First-principles data

Within PBEsol, a (010) surface slab of NiCu2Al2 (~7 Å slab cut parallel to the {001} planes of the tetragonal parent structure) is found to have a WF of 4.51 eV.
Within r2SCAN, a MnP-type tungsten phosphide(110) slab (slab thickness = 4.2 Å) is found to have a WF of 4.70 eV.